Calculated properties

IrRu$_{2}$VO$_{8}$ (#44), at 10 GPa by SevenNet-l3i5 (machine-learned potential) → volume 10.3 Å³ per atom
CoNiGe4 (R-3m) by WC → volume 15.1 Å³ per atom